When NaOH(H2O)1 (orthorhombic, Pbca) is measured, the density is 1.72 g/cm³. When NaOH·H2O in Pmm2 is calculated with r2SCAN+rVV10, the density is 1.87 g/cm³, the energy above competing phases is 56 meV/atom and the cohesive energy is 3.55 eV/atom.
We ran r²SCAN on LiBeSi3N5 in Cm, monoclinic and found that its density is 3.13 g/cm³ and its cohesive energy is 5.60 eV/atom.
When AgF4 in Cmce, orthorhombic is calculated with GGA-PBE, the density is 3.67 g/cm³, the cohesive energy is 2.22 eV/atom and the states at Fermi level is 0.69 per eV per atom.
We ran r²SCAN on Mn6OsGe in Fm-3m, cubic and found that its density is 8.87 g/cm³, its cohesive energy is 4.00 eV/atom and its states at Fermi level is 0.69 per eV per atom.
When CrVCl4 in P2/m, monoclinic is calculated with r2SCAN+U, the density is 3.09 g/cm³ and the energy above competing phases is 47 meV/atom.
When LaYB8 in Cmmm, orthorhombic is calculated with GGA-PBE, the density is 4.89 g/cm³, the energy above competing phases is 6 meV/atom, the cohesive energy is 6.42 eV/atom and the states at Fermi level is 0.11 per eV per atom.
In experiments on Ge2S3I2 (trigonal), the density is 3.54 g/cm³ (calculated from X-ray cell). When Ge2S3I2 in P-3, trigonal is calculated with r2SCAN+D4, the density is 3.49 g/cm³ and the energy above competing phases is 4 meV/atom.
When Nb2SnB2 in P-6m2, hexagonal is calculated with GGA-PBE, the density is 7.90 g/cm³, the energy above competing phases is 96 meV/atom, the cohesive energy is 6.47 eV/atom and the states at Fermi level is 0.46 per eV per atom.
We ran r²SCAN on Pd3S4Cl2 in C2/m, monoclinic and found that its density is 4.40 g/cm³, its energy above competing phases is 30 meV/atom and its cohesive energy is 3.39 eV/atom.
When NbVF6 in P1, triclinic is calculated with r2SCAN+U, the density is 3.70 g/cm³.
We ran r2SCAN+rVV10 on AsTeCl in P3m1, trigonal and found that its density is 4.93 g/cm³ and its cohesive energy is 2.70 eV/atom.
We ran r²SCAN on AcCdInO4 in P21/c, monoclinic and found that its density is 8.52 g/cm³, its energy above competing phases is 142 meV/atom and its cohesive energy is 4.83 eV/atom.
Measurements on MnNbO4 (rutile, P42/mnm) find a density of 5.02 g/cm³ (293 K, pycnometry). We ran r²SCAN on MnNbO4 in P21/c, monoclinic and found that its density is 5.23 g/cm³ and its cohesive energy is 6.04 eV/atom.
We ran r2SCAN+rVV10 on RbCuBr4 in P21/c, monoclinic and found that its density is 4.19 g/cm³, its energy above competing phases is 52 meV/atom and its cohesive energy is 2.67 eV/atom.
We ran r²SCAN on SrCa4La2Hg in P4/mmm, tetragonal and found that its density is 3.71 g/cm³, its energy above competing phases is 45 meV/atom, its cohesive energy is 2.43 eV/atom and its states at Fermi level is 0.87 per eV per atom.
We ran r²SCAN on Mn2CoPt in Fm-3m and found that its density is 11.23 g/cm³, its cohesive energy is 4.65 eV/atom and its states at Fermi level is 0.48 per eV per atom.
We ran GGA-PBE on LaEuO2Se in Cmcm, orthorhombic and found that its density is 6.56 g/cm³, its energy above competing phases is 44 meV/atom, its cohesive energy is 5.78 eV/atom and its states at Fermi level is 1.61 per eV per atom.
We ran r²SCAN on Cd3Mn2S5 in I-4m2, tetragonal and found that its density is 4.25 g/cm³, its energy above competing phases is 9 meV/atom and its cohesive energy is 3.37 eV/atom.
When ScTaPt2Sn2 in I-42d is calculated with r²SCAN, the density is 11.39 g/cm³, the energy above competing phases is -107 meV/atom and the cohesive energy is 5.91 eV/atom.
When LuBi2U3Te3 in P63/mcm, hexagonal is calculated with r2SCAN+rVV10, the density is 10.89 g/cm³, the energy above competing phases is 70 meV/atom, the cohesive energy is 4.74 eV/atom and the states at Fermi level is 0.46 per eV per atom.
When LiScO2 in I41/amd, tetragonal is calculated with r²SCAN, the density is 3.44 g/cm³ and the cohesive energy is 6.07 eV/atom.
We ran r²SCAN on Pb2Ti4O9F2 in C2/m and found that its density is 6.18 g/cm³, its energy above competing phases is -4 meV/atom and its cohesive energy is 6.01 eV/atom.
We ran r2SCAN+rVV10 on Ba2SrV2O8 in R3m, rhombohedral and found that its density is 5.04 g/cm³, its energy above competing phases is 9 meV/atom and its cohesive energy is 6.19 eV/atom.
When ScBC3 in Pbam, orthorhombic is calculated with GGA-PBE, the density is 3.42 g/cm³, the energy above competing phases is 88 meV/atom, the cohesive energy is 7.07 eV/atom and the states at Fermi level is 0.18 per eV per atom.
In the lab, KMnF3 (Pm-3m) shows a density of 3.42 g/cm³ (perovskite). We ran r²SCAN on cubic perovskite KMnF3 and found that its density is 3.42 g/cm³, its energy above competing phases is -30 meV/atom and its cohesive energy is 4.34 eV/atom.
When CuSe6Cl2 in P-1, triclinic is calculated with r2SCAN+rVV10, the density is 4.50 g/cm³, the energy above competing phases is 29 meV/atom and the cohesive energy is 2.79 eV/atom.
We ran r²SCAN on CaZrF6 in Cmme, orthorhombic and found that its density is 3.98 g/cm³ and its cohesive energy is 5.76 eV/atom.
When SrPdCl4 in I4/mcm, tetragonal is calculated with r2SCAN+rVV10, the density is 3.72 g/cm³, the energy above competing phases is 34 meV/atom and the cohesive energy is 3.73 eV/atom.
We ran r²SCAN on AgBiF9 in P1, triclinic and found that its density is 5.11 g/cm³, its energy above competing phases is 69 meV/atom and its cohesive energy is 2.60 eV/atom.
When AuCdGa in P-62m is calculated with r²SCAN, the density is 11.03 g/cm³, the energy above competing phases is 51 meV/atom, the cohesive energy is 2.60 eV/atom and the states at Fermi level is 0.36 per eV per atom.
When double perovskite Sr2MnTeO6 in P21/c, monoclinic is calculated with r2SCAN+U, the density is 5.78 g/cm³ and the energy above competing phases is -42 meV/atom.
Experiment gives BiIrSe (P213) a density of 12.82 g/cm³ (pyrite type, 298 K, ordered, X-ray density). We ran r2SCAN+D4 on BiIrSe in P213, cubic and found that its density is 12.62 g/cm³ and its energy above competing phases is -84 meV/atom.